Computed values

compound, space group, method, remark, result
CrNbWN3, P3m1, r2SCAN, not the ground state; doubtful, density 10.51 g/cm³; mean distance to the nearest neighbour 2.122 Å; lattice constant a 2.859 Å; lattice constant c 8.277 Å; mean distance from the Nb site to its 6 nearest neighbours 2.221 Å
SrAgLiGe2, I-4m2, r2SCAN, -, density 5.458 g/cm³; mean distance to the nearest neighbour 2.708 Å; lattice constant a 4.391 Å; lattice constant c 10.97 Å; mean distance from the Li site to its 4 nearest neighbours 2.676 Å